When Y2Fe3Si5 in Ibam is calculated with r²SCAN, the ⟨V_Bader⟩(Y) is 14.0 Å^3, the ⟨V_Bader⟩(Fe) is 13.7 Å^3 and the ⟨V_Bader⟩(Si) is 16.2 Å^3.
When Al5Y4Si6 in Cmc21 is calculated with r²SCAN, the ⟨V_Bader⟩(Y) is 16.0 Å^3, the ⟨V_Bader⟩(Al) is 9.5 Å^3 and the ⟨V_Bader⟩(Si) is 30.8 Å^3.
When OsLuB2 in Pnma is calculated with r²SCAN, the ⟨V_Bader⟩(Lu) is 12.4 Å^3, the ⟨V_Bader⟩(Os) is 17.9 Å^3 and the ⟨V_Bader⟩(B) is 8.6 Å^3.
We ran r²SCAN on samarium(III) fluoride in Pnma and found that its ⟨V_Bader⟩(Sm) is 14.0 Å^3 and its ⟨V_Bader⟩(F) is 12.4 Å^3.
We ran r²SCAN on Ca3AgGa3Si2 in P-62m and found that its ⟨V_Bader⟩(Ca) is 13.7 Å^3, its ⟨V_Bader⟩(Ag) is 24.1 Å^3, its ⟨V_Bader⟩(Ga) is 21.0 Å^3 and its ⟨V_Bader⟩(Si) is 28.1 Å^3.
When Al3Au4MgLa2 in P-4m2 is calculated with r²SCAN, the ⟨V_Bader⟩(La) is 22.9 Å^3, the ⟨V_Bader⟩(Mg) is 6.4 Å^3, the ⟨V_Bader⟩(Au) is 32.9 Å^3 and the ⟨V_Bader⟩(Al) is 9.9 Å^3.
We ran r²SCAN+rVV10 on AcI2Br in Cmcm and found that its ⟨V_Bader⟩(Ac) is 25.6 Å^3, its ⟨V_Bader⟩(I) is 46.1 Å^3 and its ⟨V_Bader⟩(Br) is 39.4 Å^3.
When SnVZr in I4/mmm is calculated with r²SCAN, the ⟨V_Bader⟩(Zr) is 17.0 Å^3, the ⟨V_Bader⟩(V) is 15.0 Å^3 and the ⟨V_Bader⟩(Sn) is 28.7 Å^3.
We ran r²SCAN on Zn2La3Ca in P4/mmm and found that its ⟨V_Bader⟩(Ca) is 23.4 Å^3, its ⟨V_Bader⟩(La) is 33.5 Å^3 and its ⟨V_Bader⟩(Zn) is 29.6 Å^3.
We ran r²SCAN on Sn12Pd4Sr in Im-3 and found that its ⟨V_Bader⟩(Sr) is 21.0 Å^3, its ⟨V_Bader⟩(Pd) is 22.0 Å^3 and its ⟨V_Bader⟩(Sn) is 26.4 Å^3.
We ran r²SCAN on MgCuO2 in Cmme and found that its ⟨V_Bader⟩(Cu) is 8.9 Å^3, its ⟨V_Bader⟩(Mg) is 4.6 Å^3 and its ⟨V_Bader⟩(O) is 12.1 Å^3.
When In3SI7 in P3m1 is calculated with r²SCAN+rVV10, the ⟨V_Bader⟩(In) is 17.3 Å^3, the ⟨V_Bader⟩(S) is 31.9 Å^3 and the ⟨V_Bader⟩(I) is 44.1 Å^3.
When Bi5O2S5 in C2/m is calculated with r²SCAN, the ⟨V_Bader⟩(Bi) is 22.4 Å^3, the ⟨V_Bader⟩(O) is 15.4 Å^3 and the ⟨V_Bader⟩(S) is 26.6 Å^3.
When sodium potassium niobate in Pm is calculated with r²SCAN, the ⟨V_Bader⟩(K) is 15.8 Å^3, the ⟨V_Bader⟩(Na) is 8.9 Å^3, the ⟨V_Bader⟩(Nb) is 9.1 Å^3 and the ⟨V_Bader⟩(O) is 14.1 Å^3.
When AlAu2Cu2MgSc2 in P-4m2 is calculated with r²SCAN, the ⟨V_Bader⟩(Sc) is 10.6 Å^3, the ⟨V_Bader⟩(Mg) is 5.8 Å^3, the ⟨V_Bader⟩(Cu) is 19.0 Å^3, the ⟨V_Bader⟩(Au) is 28.9 Å^3 and the ⟨V_Bader⟩(Al) is 10.4 Å^3.
When Fe2CrV5 in I4/mmm is calculated with r²SCAN, the ⟨V_Bader⟩(V) is 11.6 Å^3, the ⟨V_Bader⟩(Cr) is 14.1 Å^3 and the ⟨V_Bader⟩(Fe) is 14.9 Å^3.
When CeCa2S4 in Pbam is calculated with r²SCAN, the ⟨V_Bader⟩(Ca) is 13.9 Å^3, the ⟨V_Bader⟩(Ce) is 18.2 Å^3 and the ⟨V_Bader⟩(S) is 31.5 Å^3.
When Sr6Ca2La in P-1 is calculated with r²SCAN, the ⟨V_Bader⟩(Sr) is 41.1 Å^3, the ⟨V_Bader⟩(Ca) is 50.6 Å^3 and the ⟨V_Bader⟩(La) is 105.0 Å^3.
We ran r²SCAN on ZrF4 in P21/c and found that its ⟨V_Bader⟩(Zr) is 9.3 Å^3 and its ⟨V_Bader⟩(F) is 12.7 Å^3.
When Rh2MgSc2 in P4/mbm is calculated with r²SCAN, the ⟨V_Bader⟩(Sc) is 10.9 Å^3, the ⟨V_Bader⟩(Mg) is 8.5 Å^3 and the ⟨V_Bader⟩(Rh) is 29.9 Å^3.
We ran r²SCAN on Al2Zn5Ca in Immm and found that its ⟨V_Bader⟩(Ca) is 14.8 Å^3, its ⟨V_Bader⟩(Zn) is 19.7 Å^3 and its ⟨V_Bader⟩(Al) is 14.3 Å^3.
We ran r²SCAN+U+rVV10 on Mn2IBr2F in P3m1 and found that its ⟨V_Bader⟩(Mn) is 12.2 Å^3, its ⟨V_Bader⟩(I) is 38.5 Å^3, its ⟨V_Bader⟩(Br) is 32.3 Å^3 and its ⟨V_Bader⟩(F) is 15.2 Å^3.
We ran r²SCAN+rVV10 on ZrRb2Se3 in Cmcm and found that its ⟨V_Bader⟩(Rb) is 30.1 Å^3, its ⟨V_Bader⟩(Zr) is 14.9 Å^3 and its ⟨V_Bader⟩(Se) is 42.8 Å^3.
When CsLuUS5 in Cmcm is calculated with r²SCAN+rVV10, the ⟨V_Bader⟩(Cs) is 35.7 Å^3, the ⟨V_Bader⟩(Lu) is 13.6 Å^3, the ⟨V_Bader⟩(U) is 18.6 Å^3 and the ⟨V_Bader⟩(S) is 29.1 Å^3.
When Rb6IF12 in R-3 is calculated with r²SCAN, the ⟨V_Bader⟩(Rb) is 27.4 Å^3, the ⟨V_Bader⟩(I) is 12.1 Å^3 and the ⟨V_Bader⟩(F) is 19.1 Å^3.
We ran r²SCAN on AuAg2Pd in P4/mmm and found that its ⟨V_Bader⟩(Pd) is 16.5 Å^3, its ⟨V_Bader⟩(Ag) is 15.6 Å^3 and its ⟨V_Bader⟩(Au) is 18.9 Å^3.
We ran r²SCAN on AuPt3Ba4 in Pmm2 and found that its ⟨V_Bader⟩(Ba) is 27.6 Å^3, its ⟨V_Bader⟩(Pt) is 33.6 Å^3 and its ⟨V_Bader⟩(Au) is 33.2 Å^3.
When NiCaAs2O7 in P21/c is calculated with r²SCAN+U, the ⟨V_Bader⟩(Ca) is 11.9 Å^3, the ⟨V_Bader⟩(Ni) is 10.3 Å^3, the ⟨V_Bader⟩(As) is 7.7 Å^3 and the ⟨V_Bader⟩(O) is 14.9 Å^3.
We ran r²SCAN on Al5Cu4Ca2 in Fmmm and found that its ⟨V_Bader⟩(Ca) is 14.1 Å^3, its ⟨V_Bader⟩(Cu) is 23.7 Å^3 and its ⟨V_Bader⟩(Al) is 14.5 Å^3.
When C5H12CdCl3N in Cc is calculated with r²SCAN+rVV10, the ⟨V_Bader⟩(N) is 12.0 Å^3, the ⟨V_Bader⟩(H) is 5.6 Å^3, the ⟨V_Bader⟩(Cd) is 15.8 Å^3, the ⟨V_Bader⟩(C) is 8.4 Å^3 and the ⟨V_Bader⟩(Cl) is 30.5 Å^3.
We ran r²SCAN on NbZrO4 in Cmmm and found that its ⟨V_Bader⟩(Zr) is 10.1 Å^3, its ⟨V_Bader⟩(Nb) is 10.6 Å^3 and its ⟨V_Bader⟩(O) is 13.5 Å^3.
We ran r²SCAN on Pd3Sr2Sb2As in Immm and found that its ⟨V_Bader⟩(Sr) is 19.4 Å^3, its ⟨V_Bader⟩(Pd) is 23.2 Å^3, its ⟨V_Bader⟩(Sb) is 26.0 Å^3 and its ⟨V_Bader⟩(As) is 28.8 Å^3.